Computed values

body-centered cubic Nb (110) on a monoclinic Pd7Se2 (001) substrate by r2SCAN+rVV10 → work of separation per unit area 4.07 J/m², shortest film–substrate distance 2.56 angstrom, work function of Nb minus that of Pd7Se2 -0.23 eV
monoclinic HfO2 (10-1) on an orthorhombic AlInN2 (110) [wurtzite (10-10)] substrate by r2SCAN+rVV10 → work of separation per unit area 2.17 J/m², shortest film–substrate distance 1.84 angstrom, interface dipole potential step ΔV -0.04 eV
cubic TaIr3 (100) on a trigonal La2O3 (0001) substrate by r2SCAN+rVV10 (remark: this method failed a lab check: work of separation) → work of separation per unit area 2.12 J/m²
rutile-type RuO2 (100) on a B2 SmRh (110) substrate by r2SCAN+rVV10 → work of separation per unit area 3.47 J/m², shortest film–substrate distance 2.10 angstrom, work function of RuO2 minus that of SmRh 2.39 eV
antifluorite Rh2P (100) on a tetragonal Mo3B2 (100) substrate by r2SCAN+rVV10 → work of separation per unit area 5.22 J/m², shortest film–substrate distance 2.09 angstrom, work function of Rh2P minus that of Mo3B2 0.10 eV
cubic CuI (100) on a cubic CdSe (100) substrate, coincidence cell 3 by r2SCAN+rVV10 → work of separation per unit interface area 1.24 J/m², shortest cross-interface distance d_min 2.36 angstrom, interfacial dipole shift -0.03 eV
cubic Mo3Ga (100) on a monoclinic Bi2Se3O10 (100) substrate by r2SCAN+rVV10 (remark: this method failed a lab check: work of separation) → work of separation per unit area 2.74 J/m²
TiO2 (101) (I4_1/amd) on a cubic GaSb (110) substrate by r2SCAN+rVV10 → work of separation per unit area 0.27 J/m², shortest film–substrate distance 1.86 angstrom, interface dipole potential step ΔV 1.07 eV
P-3m1 Sc2C(0001) on Pnma LaAsTe(001) by r2SCAN+rVV10 (remark: this method failed a lab check: work of separation) → work of separation per unit area 2.03 J/m²
P-4m2 AlGaAs2(100) [zincblende (110)] on P-4m2 InGaAs2(112) [zincblende (110)], fit 3 by r2SCAN+rVV10 → work of separation per unit interface area 1.73 J/m², shortest cross-interface distance d_min 2.46 angstrom, interfacial dipole shift 0.05 eV
monoclinic Pt5Se4 (001) on a cubic SrTl (110) substrate by r2SCAN+rVV10 → work of separation per unit area 1.66 J/m², shortest film–substrate distance 2.79 angstrom, work function of Pt5Se4 minus that of SrTl 2.19 eV
two-layer CdC4N2H4Cl2 by r2SCAN+rVV10 → separation energy per unit area 0.321 J/m², in-plane interlayer spring constant per unit area (k∥) 16.7 GPa/nm, van der Waals gap (nucleus to nucleus) 1.965 angstrom
tetragonal CoGa3 (100) on a face-centered cubic Al (100) substrate by r2SCAN+rVV10 → work of separation per unit area 2.33 J/m², shortest film–substrate distance 2.47 angstrom, work function of CoGa3 minus that of Al -0.15 eV
P63/mcm Sc5Si3(10-10) on Pm-3m SrTiO3(100) by r2SCAN+rVV10 (remark: this method failed a lab check: work of separation) → work of separation per unit area 2.70 J/m²
cubic V3Ge (100) on a normal spinel MgIn2S4 (100) substrate by r2SCAN+rVV10 (remark: this method failed a lab check: work of separation) → work of separation per unit area 2.59 J/m²
monoclinic Ni3Sn4 (001) on a cubic BaO (100) substrate by r2SCAN+rVV10 (remark: this method failed a lab check: work of separation) → work of separation per unit area 0.78 J/m²
cubic HoTe (100) on a hexagonal Nb5N6 (0001) substrate by r2SCAN+rVV10 → work of separation per unit area 1.28 J/m², shortest film–substrate distance 2.77 angstrom, work function of HoTe minus that of Nb5N6 -0.39 eV
cubic Mg3NF3 (100) on a chalcopyrite CuAlTe2 (001) substrate by r2SCAN+rVV10 → work of separation per unit area 0.30 J/m², shortest film–substrate distance 2.83 angstrom, interface dipole potential step ΔV -1.07 eV
hexagonal CdS (10-10) on a tetragonal CdZnTe2 (100) [zincblende (110)] substrate by r2SCAN+rVV10 → work of separation per unit area 0.31 J/m², shortest film–substrate distance 2.66 angstrom, interface dipole potential step ΔV 0.34 eV
film of Pd (001) on zircon-structured ZrSiO4 (100) by r2SCAN+rVV10 (remark: this method failed a lab check: a work of adhesion's change between two substrates) → interface separation energy 1.06 J/m², Wad (capped at 2γ_metal) 1.06 J/m², equilibrium wetting angle θeq 120 °
I-42d CdSiAs2(110) on I-42d AgGaSe2(110), fit 3 by r2SCAN+rVV10 → work of separation per unit interface area 0.65 J/m², shortest cross-interface distance d_min 2.36 angstrom, interfacial dipole shift -0.16 eV
cubic GaSb (110) on a chalcopyrite CuInTe2 (110) substrate by r2SCAN+rVV10 → work of separation per unit interface area 1.10 J/m², shortest cross-interface distance d_min 2.53 angstrom, interfacial dipole shift -0.03 eV
hexagonal ScB2 (0001) on an ilmenite-type CaSnO3 (0001) substrate by r2SCAN+rVV10 (remark: this method failed a lab check: work of separation) → work of separation per unit area 4.24 J/m²
film of Cu (001) on TiSi2 (111) (C49 type) by r2SCAN+rVV10 (remark: this method failed its lab check) → interface separation energy 2.94 J/m², Wad (capped at 2γ_metal) 2.94 J/m², equilibrium wetting angle θeq 63 °
tetragonal Ba2PbO4 (110) on a cubic AlP (110) substrate by r2SCAN+rVV10 → work of separation per unit area 1.90 J/m², shortest film–substrate distance 1.65 angstrom, interface dipole potential step ΔV -1.57 eV
Fm-3m Au(111) on Pnna SnWO4(010) by r2SCAN+rVV10 (remark: this method failed a lab check: work of separation) → work of separation per unit area 0.72 J/m²
P31c Si3N4(10-10) on I-4 Cu2ZnSnSe4(001) by r2SCAN+rVV10 → work of separation per unit area 1.61 J/m², shortest film–substrate distance 1.89 angstrom, interface dipole potential step ΔV -0.63 eV
F-43m GaP(110) on Fd-3m Ge(110) by r2SCAN+rVV10 → work of separation per unit interface area 2.23 J/m², shortest cross-interface distance d_min 2.37 angstrom, interfacial dipole shift 0.01 eV
film of Be (0001) on B-terminated rhombohedral MoB2-structured MoB2 (0001) by r2SCAN+rVV10 → interface separation energy 2.78 J/m², Wad (capped at 2γ_metal) 2.78 J/m², equilibrium wetting angle θeq 67 °, interfacial separation 1.67 angstrom
P41212 MgAs4(100) on Fm-3m SnTe(110) by r2SCAN+rVV10 → work of separation per unit area 0.46 J/m², shortest film–substrate distance 2.72 angstrom, interface dipole potential step ΔV -0.09 eV
CdI2-type PdTe2 (0001) on an orthorhombic PbO (100) substrate by r2SCAN+rVV10 (remark: this method failed a lab check: work of separation) → work of separation per unit area 0.38 J/m²
film of Cd (0001) on MnP-structured PtSi (011) by r2SCAN+rVV10 → interface separation energy 1.42 J/m², Wad (capped at 2γ_metal) 0.92 J/m², equilibrium wetting angle θeq 0 °, interfacial separation 2.05 angstrom